Simulation summary

* interstitial O in amorphous In-Ga-Zn oxide (In:Ga:Zn = 3:1:1), at a site where it rests at charge 0 as a peroxide ion, with O bonded to In at 2.16 Å, In at 2.26 Å, In at 2.42 Å, and O bonded to In at 2.23 Å, In at 2.30 Å, In at 2.35 Å, Fermi level at the conduction band minimum, against ½O2: HSE (remark: a learned potential made the glass; not checked against measurements, and a related check on crystals missed; one site in one model) energy of formation for charge state 0 0.70 eV, energy of formation for charge state -2 -0.12 eV
* wurtzite-structure GaN containing 8.33 at.% calcium and 8.33 at.% titanium relative to total cations, (0001) film, +2% biaxial strain, one Ga40Ca4Ti4N48 SQS: r²SCAN+rVV10 effective CN of Ga 3.9, mean interatomic distance from Ga to its bonded neighbors 1.966 Å, effective CN of Ca 4.0, mean interatomic distance from Ca to its bonded neighbors 2.279 Å, effective CN of Ti 3.9, mean interatomic distance from Ti to its bonded neighbors 1.955 Å